First-principles data

PBEsol+U gives monoclinic TiSiO4 (titanium orthosilicate) (space group P2) (uniaxially strained by -3.6% along [010], zero transverse strain) (remark: doubtful) a CBM effective mass of 1.84 m_0.
PBEsol gives MgV2O6 (space group C2/m) (at 4 GPa) (remark: doubtful) a CBM effective mass of 1.54 m_0.
PBEsol predicts that hexagonal Na2Be3S4 (space group P-6m2) ((0001) in-plane biaxial strain of +2.4%, no out-of-plane cell relaxation) has a CBM effective mass of 0.58 m_0.
mBJ gives orthorhombic Sr2BiTaO6 (space group Pmm2) (using the Ba2BiTaO6 cell parameters) a CBM effective mass of 2.00 m_0.
PBE gives tetragonal ordered Sn0.2Si0.8C (space group I-4m2) (applied [110]–[001] shear of +2.25%) a CBM effective mass of 0.30 m_0.
PBE predicts that monoclinic SnGe4Si7 (space group Cm) (under uniaxial strain of +0.75% in the [010] direction) (remark: doubtful) has a CBM effective mass of 0.13 m_0.
PBE+D3 gives trigonal In5GaP6 (space group P3m1) a CBM effective mass of 0.05 m_0.
PBEsol predicts that orthorhombic Al4PAs2Sb (space group Pmm2) (+3% (001) biaxial strain) has a CBM effective mass of 0.29 m_0.